Calculated properties

| compound | symmetry | case | method | result |
|---|---|---|---|---|
| ZrTi₂MoN₄ | R3m, rhombohedral | applied [0001]–[11̄00] shear of +2.25% | DFT-PBE | average distance from each atom to its closest neighbor 2.148 angstrom; shortest center-to-vertex distance in the Zr coordination polyhedron 2.233 angstrom; longest Zr bond length in the first coordination shell 2.274 angstrom |
| CdZn₂S₃ | P3m1, trigonal | - | PET-OMAD-S (machine-learned potential) | compression modulus 69 GPa |